DFT results

Crystal & Symmetry & Method & Formation energy [eV per atom] \\
\hline
CuGeO2 & P4/nmm & DFT (PBE) & -0.74 \\